Computed values

- amorphous mixed oxide of indium, gallium and zinc in the atomic proportions 1:3:2, Ga atom (neighbours O at 1.83, 1.84 and 1.89 Å; nearest metal Ga at 2.92 Å; 1.68 Å from the defect) with the most spin in its sphere at an O vacancy (charge +1; the missing O was bonded to 2 Ga and 1 Zn; nearest metals Ga at 1.7 Å, Ga at 1.7 Å, Zn at 2.6 Å, Ga at 3.3 Å and Zn at 3.5 Å): LAK on r²SCAN geometries (remark: a learned potential made the glass; this form is never the stable one in HSE06) s-projected atomic spin population (PAW sphere) 0.107 electrons, spin-up minus spin-down p occupancy of the atom's PAW sphere 0.115 electrons, d-orbital spin population in the atom's PAW sphere 0.003 electrons